Simulation summary

Ta₃Si [P4₂/n], single chromium impurity atom; r²SCAN; E_sol(Cr_Si): 1.31 eV; solution energy of Cr on the Si site at saturation: 1.31 eV; volume change per Cr atom substituting for Si: 1.1 Å³; Eb(Cr_Si–vacancy): 0.29 eV